When Cd2HgZn2Te5 (Cm) is calculated with PBEsol (remark: doubtful: it includes the strain energy of another functional's geometry), the E_form is -0.32 eV/atom.
When a chlorine-on-selenium substitution (Cl(Se)) in Ca2RbAsSe (I-4m2) (1 of 5 replaced) is calculated with r2SCAN, the cell parameter a is 5.025 angstrom, the unit-cell edge length c is 16.07 angstrom, the ⟨d⟩ from the doped site to its 2 NNs is 2.725 angstrom and the atomic volume change ΔΩ/Ω0 is -0.061 %.